Calculated properties

compound  symmetry  functional  result
Ba₄MgAg₃  Pmm2  r2SCAN  interband ε2 at 0.5 eV 52; interband ε2 at 0.75 eV 46; interband ε2 at 1 eV 33; interband ε2 at 1.25 eV 22; interband ε2 at 1.5 eV 13; interband ε2 at 2 eV 7.2
AgAl11O17  Ama2  r2SCAN  average volume per atom 10.6 Å^3/atom
Sr₃Pd₂Ag₇  R3̄m  r2SCAN  average Bader charge of Sr 1.34 e; average Bader charge of Pd -0.48 e; average Bader charge of Ag -0.44 e
CaLaCrTaO₆  Pc  r²SCAN+U  stiffness matrix element C44 69.0 GPa; stiffness matrix element C55 58.2 GPa; stiffness matrix element C66 86.5 GPa; stiffness matrix element C15 -17.0 GPa; stiffness matrix element C25 -10.6 GPa; stiffness matrix element C35 5.1 GPa
Sr₅Ti₂N₆  C2/c  r2SCAN  electron m* (∥ b) 0.47 m_0; electron effective mass me* along the a direction 0.65 m_0; effective electron mass along c* 1.0 m_0
Sc₅Sn₂Bi₂  Cmce  r2SCAN  Fermi-level DOS including spin-orbit effects 0.61 per eV per atom
Y₂ZrIr₂In₃  Amm2  r2SCAN  stiffness matrix element C44 38.5 GPa; stiffness matrix element C55 55.0 GPa; stiffness matrix element C66 62.5 GPa
RbK₃(SeO₄)₂  P3̄m1  r2SCAN  electron effective mass in the ab plane 0.56 m_0; conduction-band effective mass along c 0.50 m_0